DFT results

tetragonal HfSiS$_{4}$ (space group I4$_{1}$/amd, tetragonal) was studied in MACE-MPA-0 (machine-learned potential), where its polycrystalline shear modulus in the Voigt-Reuss-Hill approximation equals 30.10 GPa, its Hill-averaged Young's modulus equals 80.27 GPa, its stiffness matrix element C11 equals 112.5 GPa, its stiffness matrix element C12 equals 37.75 GPa, its stiffness matrix element C13 equals 71.81 GPa and its stiffness matrix element C33 equals 182.2 GPa.
Within PET-OMat-S (machine-learned potential), tetragonal MgPd$_{5}$Se (space group P4/mmm, tetragonal) is found to have a polycrystalline shear modulus in the Voigt-Reuss-Hill approximation of 44.49 GPa, a Hill-averaged Young's modulus of 119.1 GPa, a stiffness matrix element C11 of 167.6 GPa, a stiffness matrix element C12 of 102.5 GPa, a stiffness matrix element C13 of 101.7 GPa and a stiffness matrix element C33 of 160.5 GPa.
Within SevenNet-0 (machine-learned potential), tetragonal Ti$_{2}$NiAu (space group P4mm, tetragonal) is found to have a polycrystalline shear modulus in the Voigt-Reuss-Hill approximation of 24.43 GPa, a Hill-averaged Young's modulus of 69.35 GPa, a stiffness matrix element C11 of 146.3 GPa, a stiffness matrix element C12 of 141.0 GPa, a stiffness matrix element C13 of 124.3 GPa and a stiffness matrix element C33 of 240.8 GPa.
Within PET-OMAD-S (machine-learned potential), orthorhombic InAl$_{3}$P$_{3}$As (space group Pmm2, orthorhombic) is found to have a polycrystalline shear modulus in the Voigt-Reuss-Hill approximation of 36.02 GPa, a Hill-averaged Young's modulus of 93.01 GPa, a Poisson's ratio (Voigt–Reuss–Hill average) of 0.291, a Vickers hardness predicted by an empirical model of 5.439 GPa, a longitudinal sound velocity v$_{l}$ (polycrystalline) of 5.995 km s⁻¹ and a transverse acoustic velocity v$_{T}$ in polycrystalline form of 3.255 km s⁻¹.
Within PET-OMAD-S (machine-learned potential), orthorhombic WVSiGe (space group Pmm2, orthorhombic) is found to have a polycrystalline shear modulus in the Voigt-Reuss-Hill approximation of 75.13 GPa, a Hill-averaged Young's modulus of 199.2 GPa, a Poisson's ratio (Voigt–Reuss–Hill average) of 0.326, a longitudinal sound velocity v$_{l}$ (polycrystalline) of 5.471 km s⁻¹, a transverse acoustic velocity v$_{T}$ in polycrystalline form of 2.780 km s⁻¹ and a Debye temperature Θ$_{D}$ from the average sound velocity of 381.9 K.
monoclinic Ba$_{3}$SrHf$_{2}$S$_{8}$ (space group C2, monoclinic) was studied in DFT-PBEsol, where its polycrystalline shear modulus in the Voigt-Reuss-Hill approximation equals 12.42 GPa, its Hill-averaged Young's modulus equals 32.98 GPa, its Poisson's ratio (Voigt–Reuss–Hill average) equals 0.327, its longitudinal sound velocity v$_{l}$ (polycrystalline) equals 3.262 km s⁻¹ and its transverse acoustic velocity v$_{T}$ in polycrystalline form equals 1.653 km s⁻¹.
tetragonal FeCd$_{3}$Se$_{4}$ (space group P-42m, tetragonal) was studied in DFT (r2SCAN), where its polycrystalline shear modulus in the Voigt-Reuss-Hill approximation equals 15.96 GPa, its Hill-averaged Young's modulus equals 43.58 GPa, its stiffness matrix element C11 equals 64.47 GPa, its stiffness matrix element C12 equals 48.56 GPa, its stiffness matrix element C13 equals 47.58 GPa and its stiffness matrix element C33 equals 68.75 GPa.
Within PET-OMAD-S (machine-learned potential), orthorhombic Pb$_{3}$HgSTe$_{3}$ (space group Amm2, orthorhombic) is found to have a polycrystalline shear modulus in the Voigt-Reuss-Hill approximation of 14.58 GPa, a Hill-averaged Young's modulus of 37.60 GPa, a Poisson's ratio (Voigt–Reuss–Hill average) of 0.289, a longitudinal sound velocity v$_{l}$ (polycrystalline) of 2.466 km s⁻¹, a transverse acoustic velocity v$_{T}$ in polycrystalline form of 1.343 km s⁻¹ and a Debye temperature Θ$_{D}$ from the average sound velocity of 140.8 K.
Na2HgSiSeTe3 (space group Cm) was studied in PET-OMat-S (machine-learned potential), where its polycrystalline shear modulus in the Voigt-Reuss-Hill approximation equals 7.98 GPa, its Hill-averaged Young's modulus equals 20.93 GPa, its highest Γ-point phonon frequency of the simulation cell equals 400.2 cm^-1, its Poisson's ratio (Voigt–Reuss–Hill average) equals 0.311, its longitudinal sound velocity v$_{l}$ (polycrystalline) equals 2.481 km s⁻¹ and its transverse acoustic velocity v$_{T}$ in polycrystalline form equals 1.298 km s⁻¹.
monoclinic Cu$_{2}$CdSiSSe$_{3}$ (space group Cm, monoclinic) was studied in PET-OMat-S (machine-learned potential), where its polycrystalline shear modulus in the Voigt-Reuss-Hill approximation equals 24.63 GPa, its Hill-averaged Young's modulus equals 65.36 GPa, its highest Γ-point phonon frequency of the simulation cell equals 440.2 cm^-1, its Poisson's ratio (Voigt–Reuss–Hill average) equals 0.327, its longitudinal sound velocity v$_{l}$ (polycrystalline) equals 4.357 km s⁻¹ and its transverse acoustic velocity v$_{T}$ in polycrystalline form equals 2.211 km s⁻¹.
orthorhombic Cd$_{3}$Hg$_{3}$Se$_{2}$Te$_{4}$ (space group C222, orthorhombic) was studied in SG4, where its polycrystalline shear modulus in the Voigt-Reuss-Hill approximation equals 13.42 GPa, its Hill-averaged Young's modulus equals 36.54 GPa, its highest Γ-point phonon frequency of the simulation cell equals 173.5 cm^-1, its E$_{mix}$ (ref. Hg$_{3}$SeTe$_{2}$ and Cd$_{3}$SeTe$_{2}$, both I-4m2) equals 4.142 meV atom⁻¹, its Poisson's ratio (Voigt–Reuss–Hill average) equals 0.361 and its longitudinal sound velocity v$_{l}$ (polycrystalline) equals 2.999 km s⁻¹.
monoclinic NaInSTe (space group Cc, monoclinic) was studied in DFT-PBEsol, where its polycrystalline shear modulus in the Voigt-Reuss-Hill approximation equals 6.39 GPa, its Hill-averaged Young's modulus equals 17.53 GPa, its Poisson's ratio (Voigt–Reuss–Hill average) equals 0.371, its longitudinal sound velocity v$_{l}$ (polycrystalline) equals 2.802 km s⁻¹ and its transverse acoustic velocity v$_{T}$ in polycrystalline form equals 1.270 km s⁻¹.
trigonal V$_{3}$TiC$_{2}$Ge$_{2}$ (space group P3m1, trigonal) was studied in DFT-PBEsol, where its polycrystalline shear modulus in the Voigt-Reuss-Hill approximation equals 106.6 GPa, its Hill-averaged Young's modulus equals 270.2 GPa, its stiffness matrix element C11 equals 296.5 GPa, its stiffness matrix element C12 equals 131.1 GPa, its stiffness matrix element C13 equals 144.1 GPa and its stiffness matrix element C33 equals 310.6 GPa.
SrB2C2 (space group I4/mcm) was studied in PET-MAD-S 1.6 (machine-learned potential), where its polycrystalline shear modulus in the Voigt-Reuss-Hill approximation equals 91.78 GPa, its Hill-averaged Young's modulus equals 224.1 GPa, its stiffness matrix element C11 equals 376.0 GPa, its stiffness matrix element C12 equals 175.9 GPa, its stiffness matrix element C13 equals 23.88 GPa and its stiffness matrix element C33 equals 167.9 GPa.
tetragonal La$_{2}$CuSiAl$_{6}$ (space group P4mm, tetragonal) was studied in PET-OMat-S (machine-learned potential), where its polycrystalline shear modulus in the Voigt-Reuss-Hill approximation equals 38.14 GPa, its Hill-averaged Young's modulus equals 98.22 GPa, its stiffness matrix element C11 equals 115.9 GPa, its stiffness matrix element C12 equals 48.66 GPa, its stiffness matrix element C13 equals 61.18 GPa and its stiffness matrix element C33 equals 122.1 GPa.
Within DFT-PBEsol, HgSn2ZnSe4 (space group C2/m) is found to have a polycrystalline shear modulus in the Voigt-Reuss-Hill approximation of 16.36 GPa, a Hill-averaged Young's modulus of 44.85 GPa, a Poisson's ratio (Voigt–Reuss–Hill average) of 0.370, a longitudinal sound velocity v$_{l}$ (polycrystalline) of 3.298 km s⁻¹, a transverse acoustic velocity v$_{T}$ in polycrystalline form of 1.496 km s⁻¹ and a Debye temperature Θ$_{D}$ from the average sound velocity of 175.9 K.